Simulation summary

formula, space group, system, theory, principal ¹³C hyperfine value (smallest in size) [MHz], principal ¹³C hyperfine value (middle in size) [MHz], principal ¹³C hyperfine value (largest in size) [MHz], core-polarization part of the isotropic ¹³C hyperfine coupling [MHz]
cubic C (carbon), Fd-3m, "silicon-vacancy complex (V_C–Si_C), charge -1, spin 1/2, about C2h symmetry, nucleus: C with 3 C at 1.52 to 1.56 Å and 1 Si at 1.95 Å, 2.68 Å from the atom with the most spin, mean of 2 alike", HSE06 hybrid DFT, -7.91, -8.47, -9.49, 0.40